SiO<sub>2</sub>/4H-SiC(1-100) interface, Si atom (bonded to 1 H at 1.47 Å, 1 O at 1.78 Å and 2 C at 1.85 Å; 0.7 Å from the defect's centre; 0.1 Å into the 4H-SiC from the interface) at a Si dangling bond (backed by three C) with added H (charge +1; spin moment 1 μB; 0.5 Å into the amorphous SiO2 from the interface) in a stack / HSE06 (remark: one small model of the interface; the defect has rebonded away from its first site) / intrinsic-atomic-orbital (IAO) charge of Si (ground state): 1.08 e